AgIr2S4 (silver iridium sulfide) (Fd-3m) was studied in DFT-r2SCAN, where its calculated E_gap equals 0.00 eV. ordered Sr0.5Ca0.5 (P4/mmm) was studied in DFT-r2SCAN, where its C11 equals 26.1 GPa, its C12 equals 3.8 GPa, its C13 equals 12.7 GPa, its C33 equals 18.5 GPa, its C44 equals 11.7 GPa and its C66 equals 3.0 GPa. intermetallic Rh2Ir2Pt (P-3m1) was studied in DFT-r2SCAN, where its avg. Bader charge (Rh) equals 0.12 e, its avg. Bader charge (Ir) equals -0.03 e and its avg. Bader charge (Pt) equals -0.17 e. TlCdSeCl (P3m1) was studied in r2SCAN+rVV10, where its calculated SOC-corrected minimum direct gap equals 1.88 eV. Within DFT-r2SCAN, Cu4InGa (F-43m) is found to have a lightness (L*) of 86, a CIELAB red-green coordinate a* of 3, a b* coordinate in CIELAB colour space of 0.00 and a C* (CIELAB color) of 3. C14H28N2O12Zn (P-1) was studied in r2SCAN+rVV10, where its band gap pressure coefficient equals 1.8 meV/GPa, its calculated V(dE_g/dV) equals -0.03 eV, its calculated change in the smallest direct energy gap per unit volumetric strain equals -0.36 eV and its bulk modulus −V(∂P/∂V) equals 18.2 GPa. Within DFT-r2SCAN, RbCeO(AsO4) (C2/c) is found to have a formation energy relative to the convex hull of 16 meV per atom, an energy of cohesion of 5.14 eV/atom and a density of 4.61 g/cm³. Within DFT-r2SCAN, Sc2VC3 (Pbam) is found to have a bulk modulus of 189 GPa.